Calculated properties

crystal  symmetry  method  remark  result
Cs3BS2O  Pm  DFT (PBEsol)  doubtful: the cell and its end members may not have kept one structure  energy of mixing ΔE_mix (reference states: Cs3BO3 and Cs3BS3, both in space group P63/m) 0.599 meV atom⁻¹
Hf3MoRu2  P4/mmm  DFT (PBEsol)  -  ρ(300 K) 12.4 μΩ cm